DFT results

## In$_{3}$Ga$_{3}$TeSe$_{5}$ (#6)
DFT-PBE results
mean Te–neighbor distance (6 nearest neighbors): 2.986 Å
mean Se–neighbor distance (6 nearest neighbors): 2.903 Å

## Pb$_{4}$Te$_{2}$SSe (#47)
DFT (r2SCAN) results
mean Te–neighbor distance (6 nearest neighbors): 3.166 Å

## Sn2Pb6Se5TeS2 (Pm)
DFT-PBEsol results
mean Te–neighbor distance (6 nearest neighbors): 3.114 Å
mean S–neighbor distance (6 nearest neighbors): 2.996 Å

## Sn$_{2}$Ge$_{4}$Te$_{3}$Se$_{3}$ (#8)
DFT-PBEsol results
mean Te–neighbor distance (6 nearest neighbors): 3.015 Å
mean Se–neighbor distance (6 nearest neighbors): 2.931 Å